DFT results

According to DFT-PBE, Sm<sub>2</sub>Mn<sub>13</sub>Ni<sub>4</sub>C<sub>2</sub> (C2/m) has a V/N of 12.7 Å³/atom.

According to WC, ScInN2 (R-3m) has an average electron effective mass of 0.40 m_e.

According to SevenNet-0 (machine-learned potential), CdCu<sub>3</sub>S<sub>4</sub> (P3m1) has a Hill-averaged shear modulus G<sub>H</sub> of 13.22 GPa, a VRH Young's modulus of 37.40 GPa, an elastic constant C<sub>11</sub> of 93.09 GPa, an elastic constant C<sub>12</sub> of 65.70 GPa, an elastic constant C<sub>13</sub> of 58.51 GPa and an elastic constant C<sub>33</sub> of 105.5 GPa.

According to DFT-PBEsol, CoAl (P213) (+3.6% shear strain between [110] and [001]) has a calculated band gap of 0.00 eV. Experimentally, unstrained CoAl (Pm-3m) has a band gap of 0 eV (metallic, no gap).

According to DFT-PBEsol, Na<sub>2</sub>LiSbO<sub>4</sub> (P-6m2) ((0001) in-plane biaxial strain of +0.5%) has an energy relative to the unstrained structure of 0.277 meV/atom and a mean in-plane stress (negative in compression) of 0.895 GPa.

At the DFT-PBEsol level, Cd<sub>3</sub>ZnSe<sub>4</sub> (P3m1) (under uniaxial strain of +4.5% in the [11-20] direction) shows a cell parameter a of 4.186 Å, a lattice parameter c of 13.72 Å, a crystal density of 5.552 g cm⁻³, a nearest-neighbor distance averaged over all atoms of 2.557 Å, a minimum distance from Cd to its nearest neighbors of 2.611 Å and a largest Cd–ligand distance in the first coordination shell of 2.634 Å.

At the PET-OMAD-S (machine-learned potential) level, Al<sub>3</sub>PAs<sub>2</sub> (P3m1) shows an elastic constant C<sub>44</sub> of 33.15 GPa, a Hill-averaged Poisson ratio of 0.277, an estimated Vickers hardness (empirical correlation) of 5.708 GPa, an aggregate compressional wave velocity V<sub>P</sub> of 6.107 km s⁻¹, a S-wave velocity of the polycrystalline material of 3.392 km s⁻¹ and an elastic Debye temperature θ<sub>D</sub> of 401.1 K.

According to GW (G0W0@PBE), WMoS<sub>2</sub>Te<sub>2</sub> (P3m1) ((0001) in-plane biaxial strain of +1.5%) has a calculated lowest direct band-gap energy E<sub>dir</sub> of 1.574 eV.

According to AM05, InF<sub>3</sub> (R-3c) (P = 10 GPa) has a calculated lowest direct band-gap energy E<sub>dir</sub> of 4.281 eV. Experiment gives InF3 (R-3c) at ambient pressure a band gap of 8.2 eV.

According to DFT-PBE, Ba<sub>3</sub>HfSn<sub>2</sub>O<sub>9</sub> (Cmmm) (remark: doubtful: it includes the strain energy of another functional's geometry) has a ΔE<sub>f</sub> of -2.55 eV atom⁻¹.

At the DFT-PBE level, Mg<sub>2</sub>CdZnO<sub>4</sub> (P3m1) (P3m1 ordered phase, 40% dissimilar pairs) shows a V/N of 13.3 Å³/atom.

According to DFT-PBEsol, an isolated sheet of NbSSe (in-plane strain: +1.5%, biaxial) (remark: doubtful) has a vacuum work function of 5.75 eV.